{"compound": "monoclinic GaTe", "system": "Al_i defect", "method": "a hydrogen-like model (on r2SCAN+rVV10's band mass)", "remark": "a hydrogen-like estimate", "depth of the donor charge transition level from the CBM [eV]": 0.03}
{"compound": "BaSrSiS4", "space_group": "Pnma, orthorhombic", "method": "r²SCAN", "magnetization M [μB/atom]": 0.00}
{"compound": "intermetallic Pd2TiIn", "space_group": "Fm-3m, cubic", "system": "(331) facet", "method": "r²SCAN", "vacuum work function [eV]": 4.04}
{"compound": "intermetallic Zn11Pb", "space_group": "I41/amd, tetragonal", "method": "r2SCAN, harmonic", "r2SCAN frequency of the lowest optical mode at Γ (negative values denote imaginary frequencies) [cm⁻¹]": -24, "r2SCAN frequency of the highest-lying Γ phonon before the LO-TO correction [cm⁻¹]": 223, "lowest wavenumber of the cell-doubling phonons calculated with r2SCAN (negative if imaginary) [cm⁻¹]": -22, "r2SCAN most negative phonon frequency (0 if no imaginary modes) [cm⁻¹]": -24, "maximum phonon wavenumber at the r2SCAN level [cm⁻¹]": 227}
{"compound": "intermetallic ZrCu4Ag", "space_group": "F-43m, cubic", "system": "(311) facet", "method": "PBEsol", "surface energy per unit area [J/m2]": 1.93}
{"compound": "TmZnAl", "space_group": "P63/mmc", "method": "r²SCAN", "crystallographic density Dx [g cm⁻³]": 7.34, "decomposition energy (negative if stable) [meV atom⁻¹]": 16, "D(EF) [per eV per atom]": 0.60}
{"compound": "tetragonal tungsten bronze Ba3Nb5O15", "method": "r2SCAN+rVV10", "enthalpy of formation [eV/atom]": -3.18}
{"compound": "scandium aluminum oxide Sc3AlO6", "space_group": "Ia-3, cubic", "method": "derived from HSE06, and from the study of self-trapping (r2SCAN, with the carrier's self-interaction removed), with any spin-orbit correction", "calculated separation of the self-trapped hole level from the CBM (any SOC correction included in the gap) [eV]": 3.23}